At the r²SCAN level, an In atom (bonded to 5 O; 3.84 Å from the defect) at an O vacancy holding one H (charge -1; as H on metal; the missing O was bonded to 2 In and 2 Zn; nearest metals Zn at 1.9 Å, In at 1.9 Å, Zn at 2.1 Å, In at 2.4 Å and Zn at 2.7 Å) in a-InZnO (In:Zn = 1:3) (remark: such values missed their lab check, which had only other elements; a learned potential made the glass; it may ionize in a larger cell; metals trap two of the electrons, and in HSE06 such forms are almost never as stable as charge +1) shows a C_Q(¹¹⁵In) of 204 MHz and an asymmetry parameter η of the electric field gradient tensor of 0.86.
At the r2SCAN-D4//ωB97X-D3(BJ) level, the oxidative addition reaction IrCl(CO)3 + SiH2Cl2 → Ir(SiH2Cl)Cl2(CO)3 in the gas phase (remark: the same calculation in ωB97M-V missed its lab check on transition metals' reaction enthalpies) shows a ΔH of reaction at 298 K of 21.2 kJ/mol.
At the r2SCAN+rVV10 level, Mg-doped polar orthorhombic HfO2 (Pca2₁) with Mg on 6.25% of cation sites and charge-compensating vacancies on 3.12% of O sites (in-plane lattice fixed to the polar phase's (111) plane at +2% biaxial strain, most stable orientation of this phase, one Hf30Mg2O62 special quasirandom structure) shows an effective coordination number (ECN) of Mg of 4.9, an average bond distance of Mg to its bonded neighbors of 2.060 angstrom, an effective coordination number (ECN) of Hf of 6.6, an average bond distance of Hf to its bonded neighbors of 2.134 angstrom, an effective coordination number (ECN) of O of 3.4 and an average bond distance of O to its bonded neighbors of 2.132 angstrom.
At the DD-r2SCAN level, N on O's site in rutile SnO2 [P42/mnm] (net spin 1 μB at charge 0 and 0 μB at charge -1) (remark: such barriers missed their lab check, and real ones can be far lower) shows a classical electron capture barrier at charge 0 from the configuration coordinate diagram of 0.02 eV, a Marcus barrier for electron capture in charge state 0 of 0.02 eV, an Eb,p (classical, CC diagram, q = -1 before capture) of 1.16 eV and a ΔEb for h⁺ capture (Marcus), initial charge state -1 of 1.07 eV.
According to binary-encounter-Bethe (BEB) theory on Hartree-Fock orbitals with an ωB97M-V threshold, gaseous TeCl(OtBu) (name: (tert-butoxo)chlorotellurium) (remark: not checked against measurements) has an electron-impact TICS at 10 eV of 0.518 Å², an electron-impact TICS at 12 eV of 1.09 Å², an electron-impact TICS at 15 eV of 2.82 Å², an electron-impact TICS at 20 eV of 7.03 Å², an electron-impact TICS at 30 eV of 13.2 Å² and an electron-impact TICS at 50 eV of 18.2 Å².
At the r2SCAN ΔSCF level, Se on As's site in zinc-blende AlAs [F-43m] (charge +1, atom: As with 4 Al at 2.44 to 2.47 Å, 4.0 Å from the defect) (remark: such values missed their lab check; one k-point can split like atoms by about 0.3 eV) shows a change in arsenic 3d binding energy from its perfect-crystal value of 0.37 eV, an initial-state contribution to the As 3d core-level shift relative to the perfect crystal of 0.36 eV and a core-hole screening component of the arsenic 3d XPS chemical shift vs. the defect-free crystal of 0.01 eV.
At the PBEsol ΔSCF on r2SCAN+rVV10 geometries level, a Cl atom (in BCl2; bonded to B, and to Cu of the surface) of the adsorbed product of the step BCl3 → BCl2* + Cl* on bare Cu(111) slab (adsorbed at an areal density of 1.14/nm²) (remark: not checked against measurements; the product may have lower forms) shows a Cl 2p3/2 binding energy shift relative to Cl bonded to B in gas-phase BCl3 (work function of the adsorbate-free surface added) of -2.84 eV.
According to ωB97X-D3(BJ), the product complex of the gas-phase abstraction MoO2F2 + SiCl3 → MoO2F + SiCl3F (doublet) has an entropy relative to the separated reactants at 298 K and 1 bar of -145.3 J/(mol K), a r_Mo–Cl (extra reactant–reactant bond) of 2.62 angstrom, a Mayer bond order for the additional inter-reactant Mo-Cl bond of 0.35, a total Hirshfeld charge of the reactant 1 fragment of -0.43 e and an excess of spin-up over spin-down electrons on the first reactant's atoms of 0.92.
At the r²SCAN level, Ru at the Ir(111)/TaN(0001) coincidence interface with N-terminated WC-type TaN (solute coverage 1 atom per 1.02 nm², 16:13 coincidence cell, 13.9° rotation, TaN strained 2.7% and 2.7%) (remark: this method missed its lab check; an idealized interface, with no sites tried inside the TaN; the fracture surfaces are metastable) shows a free-surface minus interface segregation energy per solute atom (Rice-Wang, negative = embrittling), with the solute on the Ir fracture surface of 0.00 eV and a Δ(2γ_int), solute on the Ir fracture surface of 0.00 J/m^2.
At the LDA level, an α-In2Se3-structured Ga2O3 single layer (in a form that is polar, but stacked as AbBaC, on the polar form's lattice) (remark: not checked against measurements) shows an energy relative to the polar form of 3.71 meV per 5-atom cell.
At the HSE06 on r2SCAN geometries level, a Zn atom (bonded to 4 O; to 5 O without the defect; 3.29 Å from the defect) at an O vacancy holding one H (charge +1; as H on metal; the missing O was bonded to 2 Ga and 1 Zn; nearest metals Ga at 1.8 Å, Zn at 2.0 Å, Ga at 2.8 Å, Zn at 3.3 Å and Ga at 3.5 Å) in amorphous In-Ga-Zn-O (In:Ga:Zn = 1:3:2) (remark: such values missed their lab check; a learned potential made the glass; includes a lasting rearrangement of the glass) shows an electric quadrupole interaction constant C_Q(⁶⁷Zn) of -42.9 MHz.
At the binary-encounter-Bethe (BEB) theory on G0W0 levels//ωB97X-D3(BJ) level, gaseous CoCp2 (name: bis(cyclopentadienyl)cobalt) (remark: not checked against measurements; a ground state's spin is unsure) shows an electron-impact TICS at 50 eV of 27.3 Å², an electron-impact TICS at 70 eV of 28.9 Å², an electron-impact TICS at 100 eV of 28.4 Å², an electron-impact TICS at 200 eV of 23.1 Å², an electron-impact TICS at 500 eV of 14.0 Å² and an electron-impact TICS at 1000 eV of 8.65 Å².